DFT results

LiFeO3 in R-3, no. 148, substitutional cobalt impurity at the iron site, 1 of 8 replaced by HSE06 (remark: doubtful: it includes the strain energy of another functional's geometry) -> ΔE_sub 1.51 eV